bare W(110), ordered monolayer of the sulfonic acid C18H38O3S (R-SO3H → RSO3* + ½ H2, R = octadecyl), 4.72 molecules per nm², 1 per cell | rev-vdW-DF2 | tail gauche bond count 0 per cell | mean number of surface anchoring bonds 3 per molecule | average length of the bonds between the molecule's oxygen and surface tungsten 2.24 Å
clean rhodium (111) surface, ordered monolayer of the phosphonic acid C11H25O4P (R-PO(OH)2 → RPO3H* + ½ H2, R = 11-hydroxyundecyl), molecules packed at 4.02 per nm², 1 to a cell | rev-vdW-DF2 | tail gauche bond count 0 per cell | mean number of surface anchoring bonds 2 per molecule | average length of the bonds between the molecule's oxygen and surface rhodium 2.13 Å
pristine (10-10) face of GaN, ordered monolayer of the carboxylic acid C12H24O3 (R-COOH → RCOO* + H*, R = 11-hydroxyundecyl, H* on a surface anion), molecules packed at 2.43 per nm², 2 to a cell | rev-vdW-DF2 | tail gauche bond count 0 per cell | mean number of surface anchoring bonds 2 per molecule | average length of the bonds between the molecule's oxygen and surface gallium 1.99 Å
hydroxylated alpha-phase Al2O3 (1-102) carrying terminal OH at 4.1 nm⁻² and bridging OH at 4.1 nm⁻², ordered monolayer of the silanetriol C10H7F17O3Si (O-H* + R-Si(OH)3 → O-Si(OH)2R* + H2O, R = 1H,1H,2H,2H-perfluorodecyl), molecules packed at 2.74 per nm², 2 to a cell | rev-vdW-DF2 (remark: the silanes aren't cross-linked) | tail gauche bond count 0 per cell | mean number of surface anchoring bonds 2 per molecule | average length of the bonds between the molecule's silicon and surface oxygen 1.63 Å | average length of the bonds between the molecule's oxygen and surface aluminum 1.92 Å
bare La2O3(0001) in its hexagonal polymorph, ordered monolayer of the amine C4H11N (R-NH2 → RNH2*, R = butyl), molecules packed at 4.99 per nm², 2 to a cell | rev-vdW-DF2 | tail gauche bond count 0 per cell | mean number of surface anchoring bonds 1 per molecule | average length of the bonds between the molecule's nitrogen and surface lanthanum 2.88 Å
clean β-Ga2O3(010) slab, ordered monolayer of the amine C12H27N (R-NH2 → RNH2*, R = dodecyl), molecules packed at 4.37 per nm², 3 to a cell | rev-vdW-DF2 (remark: includes a rearrangement of the surface) | tail gauche bond count 0 per cell | mean number of surface anchoring bonds 1 per molecule | average length of the bonds between the molecule's nitrogen and surface gallium 2.03 Å
bare WC(0001), ending in W, ordered monolayer of the thiol C8H18S (R-SH → RS* + ½ H2, R = octyl), molecules packed at 5.47 per nm², 2 to a cell | rev-vdW-DF2 | tail gauche bond count 0 per cell | mean number of surface anchoring bonds 3 per molecule | average length of the bonds between the molecule's sulfur and surface tungsten 2.48 Å
ZrO2(001) (monoclinic, clean surface), ordered monolayer of the sulfonic acid C4H10O3S (R-SO3H → RSO3* + H*, R = butyl, H* on a surface anion), molecules packed at 3.73 per nm², 1 to a cell | rev-vdW-DF2 | tail gauche bond count 0 per cell | mean number of surface anchoring bonds 3 per molecule | average length of the bonds between the molecule's oxygen and surface zirconium 2.40 Å
adsorbate-free rutile-type SnO2(110), ordered monolayer of the phosphonic acid C4H11O3P (R-PO(OH)2 → RPO3H* + H*, R = butyl, H* on a surface anion), molecules packed at 2.33 per nm², 1 to a cell | rev-vdW-DF2 (remark: sensitive to the slab's thickness; protons moved, so the layer isn't quite the equation's product) | tail gauche bond count 0 per cell | mean number of surface anchoring bonds 2 per molecule | average length of the bonds between the molecule's oxygen and surface tin 2.08 Å
clean silver (111) surface, ordered monolayer of the amine C4H11N (R-NH2 → RNH2*, R = butyl), molecules packed at 3.97 per nm², 2 to a cell | rev-vdW-DF2 (remark: not every molecule is bonded to the surface) | tail gauche bond count 0 per cell | mean number of surface anchoring bonds 0.5 per molecule | molecule–substrate bond length d(N–Ag) 2.38 Å
pristine (10-10) face of AlN, ordered monolayer of the phosphonic acid C11H23O3P (R-PO(OH)2 → RPO3H* + H*, R = undec-10-enyl, H* on a surface anion), molecules packed at 2.59 per nm², 2 to a cell | rev-vdW-DF2 (remark: protons moved, so the layer isn't quite the equation's product) | tail gauche bond count 0 per cell | mean number of surface anchoring bonds 2 per molecule | average length of the bonds between the molecule's oxygen and surface aluminum 1.76 Å
bare θ-TaN(0001), ending in Ta, ordered monolayer of the amine C4H11N (R-NH2 → RNH2*, R = butyl), 5.38 molecules per nm², 2 per cell | rev-vdW-DF2 | tail gauche bond count 0 per cell | mean number of surface anchoring bonds 1 per molecule | average length of the bonds between the molecule's nitrogen and surface tantalum 2.36 Å
bare Ru(0001), ordered monolayer of the phosphonic acid C6H6F9O3P (R-PO(OH)2 → RPO3H* + ½ H2, R = 1H,1H,2H,2H-perfluorohexyl), 2.65 molecules per nm², 1 per cell | rev-vdW-DF2 | tail gauche bond count 0 per cell | mean number of surface anchoring bonds 3 per molecule | average length of the bonds between the molecule's oxygen and surface ruthenium 2.23 Å
bare Ir(111), ordered monolayer of the carboxylic acid C12H22O2 (R-COOH → RCOO* + ½ H2, R = undec-10-enyl), 3.93 molecules per nm², 1 per cell | rev-vdW-DF2 | tail gauche bond count 0 per cell | mean number of surface anchoring bonds 2 per molecule | average length of the bonds between the molecule's oxygen and surface iridium 2.12 Å
clean aluminum (111) surface, ordered monolayer of the sulfonic acid C18H38O3S (R-SO3H → RSO3* + ½ H2, R = octadecyl), molecules packed at 4.84 per nm², 1 to a cell | rev-vdW-DF2 | tail gauche bond count 0 per cell | mean number of surface anchoring bonds 2 per molecule | average length of the bonds between the molecule's oxygen and surface aluminum 1.98 Å
bare rutile GeO2(110), ordered monolayer of the phosphonic acid C18H39O3P (R-PO(OH)2 → RPO3H* + H*, R = octadecyl, H* on a surface anion), 4.2 molecules per nm², 3 per cell | rev-vdW-DF2 (remark: sensitive to the slab's thickness; not every molecule is bonded to the surface; protons moved, so the layer isn't quite the equation's product) | tail gauche bond count 0 per cell | mean number of surface anchoring bonds 1.33 per molecule | average length of the bonds between the molecule's oxygen and surface germanium 1.97 Å
clean gold (111) surface, ordered monolayer of the phosphonic acid C11H26NO3P (R-PO(OH)2 → RPO3H* + ½ H2, R = 11-aminoundecyl), molecules packed at 3.92 per nm², 2 to a cell | rev-vdW-DF2 (remark: without the herringbone reconstruction) | tail gauche bond count 0 per cell | mean number of surface anchoring bonds 2 per molecule | average length of the bonds between the molecule's oxygen and surface gold 2.29 Å